Calculated properties

rubidium tetrachloromanganate(II) (Rb2MnCl4) in I4/mmm, No. 139
functional: r²SCAN+U+rVV10
vibrational Helmholtz energy A_vib at 50 K: 21 meV/atom
vibrational Helmholtz energy A_vib at 100 K: 15 meV/atom
vibrational Helmholtz energy A_vib at 200 K: -12 meV/atom
vibrational Helmholtz energy A_vib at 298 K: -51 meV/atom
vibrational Helmholtz energy A_vib at 600 K: -213 meV/atom
vibrational Helmholtz energy A_vib at 1000 K: -488 meV/atom

CsLuSe2 in R-3m, No. 166
functional: r²SCAN+rVV10
vibrational Helmholtz energy A_vib at 50 K: 19 meV/atom
vibrational Helmholtz energy A_vib at 100 K: 12 meV/atom
vibrational Helmholtz energy A_vib at 200 K: -16 meV/atom
vibrational Helmholtz energy A_vib at 298 K: -57 meV/atom
vibrational Helmholtz energy A_vib at 600 K: -224 meV/atom
vibrational Helmholtz energy A_vib at 1000 K: -506 meV/atom

ScTiN2 in R-3m
functional: r2SCAN
vibrational Helmholtz energy A_vib at 50 K: 73 meV/atom
vibrational Helmholtz energy A_vib at 100 K: 73 meV/atom
vibrational Helmholtz energy A_vib at 200 K: 68 meV/atom
vibrational Helmholtz energy A_vib at 298 K: 56 meV/atom
vibrational Helmholtz energy A_vib at 600 K: -14 meV/atom
vibrational Helmholtz energy A_vib at 1000 K: -162 meV/atom

CrP2O8 in C2/c, No. 15
functional: r2SCAN
vibrational Helmholtz energy A_vib at 50 K: 96 meV/atom
vibrational Helmholtz energy A_vib at 100 K: 95 meV/atom
vibrational Helmholtz energy A_vib at 200 K: 89 meV/atom
vibrational Helmholtz energy A_vib at 298 K: 77 meV/atom
vibrational Helmholtz energy A_vib at 600 K: 10 meV/atom
vibrational Helmholtz energy A_vib at 1000 K: -130 meV/atom

CeHf3O8 in P1, No. 1
functional: r2SCAN
vibrational Helmholtz energy A_vib at 50 K: 64 meV/atom
vibrational Helmholtz energy A_vib at 100 K: 62 meV/atom
vibrational Helmholtz energy A_vib at 200 K: 53 meV/atom
vibrational Helmholtz energy A_vib at 298 K: 36 meV/atom
vibrational Helmholtz energy A_vib at 600 K: -53 meV/atom
vibrational Helmholtz energy A_vib at 1000 K: -226 meV/atom

ZrCu5 in F-43m, No. 216
functional: r2SCAN
vibrational Helmholtz energy A_vib at 50 K: 30 meV/atom
vibrational Helmholtz energy A_vib at 100 K: 27 meV/atom
vibrational Helmholtz energy A_vib at 200 K: 8 meV/atom
vibrational Helmholtz energy A_vib at 298 K: -22 meV/atom
vibrational Helmholtz energy A_vib at 600 K: -156 meV/atom
vibrational Helmholtz energy A_vib at 1000 K: -393 meV/atom

post-perovskite calcium iridate
functional: r2SCAN
vibrational Helmholtz energy A_vib at 50 K: 65 meV/atom
vibrational Helmholtz energy A_vib at 100 K: 64 meV/atom
vibrational Helmholtz energy A_vib at 200 K: 56 meV/atom
vibrational Helmholtz energy A_vib at 298 K: 41 meV/atom
vibrational Helmholtz energy A_vib at 600 K: -43 meV/atom
vibrational Helmholtz energy A_vib at 1000 K: -209 meV/atom

rubidium hexachlorostannate (Rb2SnCl6) in Fm-3m, No. 225
functional: r²SCAN+rVV10
vibrational Helmholtz energy A_vib at 50 K: 25 meV/atom
vibrational Helmholtz energy A_vib at 100 K: 18 meV/atom
vibrational Helmholtz energy A_vib at 200 K: -8 meV/atom
vibrational Helmholtz energy A_vib at 298 K: -45 meV/atom
vibrational Helmholtz energy A_vib at 600 K: -202 meV/atom
vibrational Helmholtz energy A_vib at 1000 K: -470 meV/atom

SbPoCl in P6_3mc, No. 186
functional: r²SCAN+rVV10
vibrational Helmholtz energy A_vib at 50 K: 16 meV/atom
vibrational Helmholtz energy A_vib at 100 K: 7 meV/atom
vibrational Helmholtz energy A_vib at 200 K: -25 meV/atom
vibrational Helmholtz energy A_vib at 298 K: -69 meV/atom
vibrational Helmholtz energy A_vib at 600 K: -249 meV/atom
vibrational Helmholtz energy A_vib at 1000 K: -548 meV/atom

Cd4ZnSe5 in R3m, No. 160
functional: r²SCAN+rVV10
vibrational Helmholtz energy A_vib at 50 K: 22 meV/atom
vibrational Helmholtz energy A_vib at 100 K: 15 meV/atom
vibrational Helmholtz energy A_vib at 200 K: -12 meV/atom
vibrational Helmholtz energy A_vib at 298 K: -51 meV/atom
vibrational Helmholtz energy A_vib at 600 K: -213 meV/atom
vibrational Helmholtz energy A_vib at 1000 K: -488 meV/atom

Cr2TiS4 in C2/m, No. 12
functional: r2SCAN
vibrational Helmholtz energy A_vib at 50 K: 45 meV/atom
vibrational Helmholtz energy A_vib at 100 K: 43 meV/atom
vibrational Helmholtz energy A_vib at 200 K: 32 meV/atom
vibrational Helmholtz energy A_vib at 298 K: 12 meV/atom
vibrational Helmholtz energy A_vib at 600 K: -92 meV/atom
vibrational Helmholtz energy A_vib at 1000 K: -288 meV/atom

Na2Pr4O2Cl9 in P2_1/m, No. 11
functional: r2SCAN
vibrational Helmholtz energy A_vib at 50 K: 31 meV/atom
vibrational Helmholtz energy A_vib at 100 K: 27 meV/atom
vibrational Helmholtz energy A_vib at 200 K: 6 meV/atom
vibrational Helmholtz energy A_vib at 298 K: -25 meV/atom
vibrational Helmholtz energy A_vib at 600 K: -163 meV/atom
vibrational Helmholtz energy A_vib at 1000 K: -406 meV/atom

Li3NbO4 in I-43m
functional: r2SCAN
vibrational Helmholtz energy A_vib at 50 K: 71 meV/atom
vibrational Helmholtz energy A_vib at 100 K: 70 meV/atom
vibrational Helmholtz energy A_vib at 200 K: 64 meV/atom
vibrational Helmholtz energy A_vib at 298 K: 51 meV/atom
vibrational Helmholtz energy A_vib at 600 K: -25 meV/atom
vibrational Helmholtz energy A_vib at 1000 K: -181 meV/atom

low-temperature covellite (copper(II) sulfide)
functional: r2SCAN
vibrational Helmholtz energy A_vib at 50 K: 37 meV/atom
vibrational Helmholtz energy A_vib at 100 K: 32 meV/atom
vibrational Helmholtz energy A_vib at 200 K: 14 meV/atom
vibrational Helmholtz energy A_vib at 298 K: -15 meV/atom
vibrational Helmholtz energy A_vib at 600 K: -145 meV/atom
vibrational Helmholtz energy A_vib at 1000 K: -376 meV/atom

MgSiAsP in Cc
functional: r2SCAN
vibrational Helmholtz energy A_vib at 50 K: 48 meV/atom
vibrational Helmholtz energy A_vib at 100 K: 46 meV/atom
vibrational Helmholtz energy A_vib at 200 K: 34 meV/atom
vibrational Helmholtz energy A_vib at 298 K: 12 meV/atom
vibrational Helmholtz energy A_vib at 600 K: -94 meV/atom
vibrational Helmholtz energy A_vib at 1000 K: -292 meV/atom

yttrium scandate (YScO3) in Ibca, No. 73
functional: r2SCAN
vibrational Helmholtz energy A_vib at 50 K: 64 meV/atom
vibrational Helmholtz energy A_vib at 100 K: 63 meV/atom
vibrational Helmholtz energy A_vib at 200 K: 56 meV/atom
vibrational Helmholtz energy A_vib at 298 K: 41 meV/atom
vibrational Helmholtz energy A_vib at 600 K: -42 meV/atom
vibrational Helmholtz energy A_vib at 1000 K: -207 meV/atom

CaAgF4 in I4/mcm, No. 140
functional: r2SCAN
vibrational Helmholtz energy A_vib at 50 K: 45 meV/atom
vibrational Helmholtz energy A_vib at 100 K: 42 meV/atom
vibrational Helmholtz energy A_vib at 200 K: 29 meV/atom
vibrational Helmholtz energy A_vib at 298 K: 7 meV/atom
vibrational Helmholtz energy A_vib at 600 K: -103 meV/atom
vibrational Helmholtz energy A_vib at 1000 K: -306 meV/atom

Ba2Sn in Pnma, No. 62
functional: r2SCAN
vibrational Helmholtz energy A_vib at 50 K: 11 meV/atom
vibrational Helmholtz energy A_vib at 100 K: 0.0 meV/atom
vibrational Helmholtz energy A_vib at 200 K: -38 meV/atom
vibrational Helmholtz energy A_vib at 298 K: -89 meV/atom
vibrational Helmholtz energy A_vib at 600 K: -288 meV/atom
vibrational Helmholtz energy A_vib at 1000 K: -611 meV/atom

Rb3K5H8 in R-3m, No. 166
functional: r2SCAN
vibrational Helmholtz energy A_vib at 50 K: 61 meV/atom
vibrational Helmholtz energy A_vib at 100 K: 57 meV/atom
vibrational Helmholtz energy A_vib at 200 K: 40 meV/atom
vibrational Helmholtz energy A_vib at 298 K: 15 meV/atom
vibrational Helmholtz energy A_vib at 600 K: -97 meV/atom
vibrational Helmholtz energy A_vib at 1000 K: -301 meV/atom

La4Pb3 in I-43d, No. 220
functional: r2SCAN
vibrational Helmholtz energy A_vib at 50 K: 13 meV/atom
vibrational Helmholtz energy A_vib at 100 K: 4 meV/atom
vibrational Helmholtz energy A_vib at 200 K: -31 meV/atom
vibrational Helmholtz energy A_vib at 298 K: -77 meV/atom
vibrational Helmholtz energy A_vib at 600 K: -265 meV/atom
vibrational Helmholtz energy A_vib at 1000 K: -573 meV/atom

HoCoSi2 in Cmcm, No. 63
functional: r2SCAN
vibrational Helmholtz energy A_vib at 50 K: 42 meV/atom
vibrational Helmholtz energy A_vib at 100 K: 39 meV/atom
vibrational Helmholtz energy A_vib at 200 K: 24 meV/atom
vibrational Helmholtz energy A_vib at 298 K: 0.0 meV/atom
vibrational Helmholtz energy A_vib at 600 K: -115 meV/atom
vibrational Helmholtz energy A_vib at 1000 K: -327 meV/atom

AlTe in P63/mmc
functional: r²SCAN+rVV10
vibrational Helmholtz energy A_vib at 50 K: 33 meV/atom
vibrational Helmholtz energy A_vib at 100 K: 28 meV/atom
vibrational Helmholtz energy A_vib at 200 K: 7 meV/atom
vibrational Helmholtz energy A_vib at 298 K: -24 meV/atom
vibrational Helmholtz energy A_vib at 600 K: -163 meV/atom
vibrational Helmholtz energy A_vib at 1000 K: -405 meV/atom

double perovskite Ba2ScTaO6
functional: r2SCAN
vibrational Helmholtz energy A_vib at 50 K: 56 meV/atom
vibrational Helmholtz energy A_vib at 100 K: 54 meV/atom
vibrational Helmholtz energy A_vib at 200 K: 42 meV/atom
vibrational Helmholtz energy A_vib at 298 K: 22 meV/atom
vibrational Helmholtz energy A_vib at 600 K: -78 meV/atom
vibrational Helmholtz energy A_vib at 1000 K: -267 meV/atom

Pd9Si2 in Pnma, No. 62
functional: r2SCAN
vibrational Helmholtz energy A_vib at 50 K: 30 meV/atom
vibrational Helmholtz energy A_vib at 100 K: 25 meV/atom
vibrational Helmholtz energy A_vib at 200 K: 5 meV/atom
vibrational Helmholtz energy A_vib at 298 K: -26 meV/atom
vibrational Helmholtz energy A_vib at 600 K: -165 meV/atom
vibrational Helmholtz energy A_vib at 1000 K: -408 meV/atom